Calculated properties

Crystal & Symmetry & Case & Theory & Remark & Result \\
\hline
hexagonal HfRhGe & P$\bar{6}$2m & - & MS-B86bl & - & density of states within about 0.2 eV of the Fermi energy 0.624 states/eV per atom \\
FeAl6Ge2 & P-62m & (10-10) surface, 5.8 Å film & v2-sregTM & - & E$_{vac}$ − E$_F$ 4.17 eV \\
melilite-type Ba$_2$MgGe$_2$O$_7$ & - & substitutional S impurity at the O site (next to 1 Ge), 1 in 14 & r2SCAN & - & computed maximum gap around the Fermi energy 3.645 eV; computed energy gap between occupied and unoccupied states 3.645 eV \\
monoclinic ScIn$_2$GaAl$_3$N$_7$ & Cm & - & MACE-MPA-0 (machine-learned potential) & - & B$_0$ 152 GPa \\
hexagonal Nb$_2$CSi & P6$_3$/mmc & substitutional vanadium impurity at the Nb site, 1 in 16 & r2SCAN+SOC & - & substitution energy 0.34 eV \\
monoclinic Mg$_2$AgInSe$_4$ (010) & Cm & 8.5 Å film & HSE06 & - & computed band gap 2.23 eV \\
tetragonal CaCo$_2$Sb$_2$ (101) & I4/mmm & 11.8 Å film & r2SCAN & - & E$_{vac}$ − E$_F$ 4.82 eV \\
tetragonal CaHfIr (100) & P4/nmm & 4.5 Å film & r2SCAN+SOC & - & E$_{vac}$ − E$_F$ 2.61 eV \\
orthorhombic Ag$_2$GeS$_3$ & Cmc2$_1$ & substitutional Br impurity at the S site (next to 1 Ge), 1 in 24 & PET-OMAD-S (machine-learned potential) & - & substitution energy 0.15 eV \\
TiTa2Mo6 & P-31m & - & SevenNet-0 (machine-learned potential) & - & formation energy per atom -0.23 eV atom⁻¹ \\
MgMn2P2O8F2 & P1 & neutral F vacancy (next to 2 Mn), 30-atom cell & HSE06 & - & computed maximum gap around the Fermi energy 2.207 eV; computed energy gap between occupied and unoccupied states 2.207 eV; net spin magnetization integrated over the cell 17 μB; maximum local spin moment 4.281 μB \\
Mg3TiCo3Rh & I212121 & - & r2SCAN & - & formation energy per atom -0.09 eV atom⁻¹ \\
Pb2CdSeTe2 & Imm2 & (100) surface, 8.7 Å film & vdW-DF2 & - & ionization energy 4.97 eV \\
hexagonal Cr$_2$MoVN$_4$ (11$\bar{2}$0) & P$\bar{6}$m2 & 5.5 Å film & HSE06 & - & computed band gap 0.00 eV \\
hexagonal Sc$_3$FeGa$_3$Sn$_2$ & P$\bar{6}$2m & neutral Fe-on-Sn antisite, 27-atom cell & PBEsol & - & density of states within about 0.4 eV of the Fermi energy 0.806 states/eV per atom; DOS spin polarization near E$_F$ -4.65 %; net spin magnetization integrated over the cell 0.460 μB; maximum local spin moment 0.647 μB \\
orthorhombic TiSnS$_4$ & Pnc2 & substitutional In impurity at the Sn site, 1 in 4 & LDA & - & density of states within about 0.4 eV of the Fermi energy 0.390 states/eV per atom \\
tetragonal UPTe (100) & I4/mmm & 4.0 Å film & r2SCAN & doubtful: it includes the strain energy of another functional's geometry & surface formation energy 0.61 J/m2 \\
tetragonal Ba$_2$As (100) & I4/mmm & 12.3 Å film & HSE06 & - & E$_{vac}$ − E$_F$ 2.20 eV \\
V5Mn6Ge & Cmmm & (010) surface, 12.0 Å film & PBEsol & doubtful & surface formation energy 3.57 J/m2 \\
trigonal Hf$_3$ZrS$_7$Te & P3m1 & substitutional Bi impurity at the Zr site, 1 in 4 & r2SCAN+D3(BJ)-ATM & - & density of states within about 0.4 eV of the Fermi energy 0.128 states/eV per atom \\
tetragonal SrCu$_2$As$_2$ (100) & P4/nmm & 4.2 Å film & PBEsol & - & density of states within about 0.2 eV of the Fermi energy 0.421 states/eV per atom \\
monoclinic Sr$_3$Au$_4$Al$_2$ & C2/m & - & PET-OMAD-S (machine-learned potential) & - & cell volume per atom 24.0 Å^3/atom \\
orthorhombic Hg$_2$Zn$_3$S$_5$ (100) & Imm2 & 3.9 Å film & HISS+SOC & - & computed band gap 3.43 eV \\
trigonal CoCuIn$_3$ (11$\bar{2}$0) & P3m1 & 4.4 Å film & vdW-DF3-opt1 & doubtful & density of states within about 0.2 eV of the Fermi energy 0.746 states/eV per atom \\
rhombohedral Sr$_3$Bi$_2$Se$_6$ & R$\bar{3}$m & neutral vacant Se site (next to 6 Sr), 33-atom cell & vdW-DF-cx & - & computed energy gap between occupied and unoccupied states 0.000 eV \\
tetragonal Al$_2$AsBi & I$\bar{4}$2d & neutral vacant Al site, 32-atom cell & r2SCAN & - & computed maximum gap around the Fermi energy 0.861 eV; computed energy gap between occupied and unoccupied states 0.000 eV \\
BaSnNb2O8 & C2/m & (100) surface, 9.0 Å film & LDA & doubtful: it includes the strain energy of another functional's geometry & surface formation energy 1.71 J/m2 \\
rhombohedral Mg$_3$La$_2$Zn$_3$ (11$\bar{2}$0) & R3m & 10.0 Å film & HSE06 & - & E$_{vac}$ − E$_F$ 3.39 eV \\
triclinic Pt$_2$Au$_2$Cu$_3$ & P$\bar{1}$ & - & r2SCAN & - & density of states within about 0.4 eV of the Fermi energy 0.403 states/eV per atom \\
ScIrBi & F-43m & (110) surface, 11.3 Å film & PBEsol & - & E$_{vac}$ − E$_F$ 4.01 eV \\
monoclinic MgCd$_4$Se$_5$ & Cm & - & PET-OMat-S+D3(BJ) (machine-learned potential) & - & polycrystalline shear modulus in the Voigt-Reuss-Hill approximation 14.37 GPa; Young's modulus E in the Hill approximation 39.32 GPa; isotropic Poisson ratio (VRH) 0.368; longitudinal wave velocity of the polycrystalline aggregate 3.662 km s⁻¹; v$_t$ (polycrystal) 1.672 km s⁻¹; elastic Debye temperature θ$_D$ 184.6 K \\
AgAu3Cu2Sn2 & Pm & - & r2SCAN & - & density of states within about 0.4 eV of the Fermi energy 0.308 states/eV per atom \\